Compound  Space group  System  Method  Lasting local moment by DMFT [μB]  Largest instantaneous local moment along one axis by DMFT [μB]
La2CuO4  P4/nmm  kelvin: 600  PBEsol+DMFT at 600 K, paramagnetic  0.8  0.92
CuAc2O4  I4/mmm  double counting: following, kelvin: 600  PBEsol+DMFT at 600 K, paramagnetic  0.8  0.93